First-principles data

Compound  Symmetry  Functional  Result  measured
N4 Ti1 Zn2 Zr1  Pc  HSE06+D3  calculated least direct gap 2.83 eV; density 6.09 g/cm³; energy above competing phases 24 meV/atom  -
Ba1 Cl4 Zn1  Pnna  r2SCAN+rVV10  calculated least direct gap 5.36 eV  -
Ag1 Ga1 S4 Sn1  I-4  HSE  calculated least direct gap 2.59 eV  -
Ac1 Al11 N2 O17 Si1  Cmc2_1  HSE  calculated least direct gap 6.37 eV  -
I1 N1 Si1  Pca2_1  HSE  calculated least direct gap 3.56 eV  -
Al3 B1 C3  P6_3/mmc  r²SCAN  calculated least direct gap 2.70 eV  -
As1 S4 Tl3  I-43m  HSE  calculated least direct gap 2.10 eV  As1 S4 Tl3 (Pnma): band gap = 1.8 eV
ZnNiSb2F16  P-1  HSE  calculated least direct gap 2.35 eV  -
Ag2 Re3 Se6  C2/c  HSE  calculated least direct gap 1.79 eV  -
Al2 Mg3 O6  C2/m  HSE  calculated least direct gap 6.94 eV  -
Au1 P1 S4  C2  HSE  calculated least direct gap 1.89 eV  -
Ba2 Hf1 Se4  I4/mmm  HSE  calculated least direct gap 1.34 eV  -